Simulation summary

Cu2PtCl4F2 (space group C2/m) by r2SCAN+rVV10 → B_0 21 GPa
CsReON2 (space group Pbcm) by DFT (r2SCAN) → B_0 22 GPa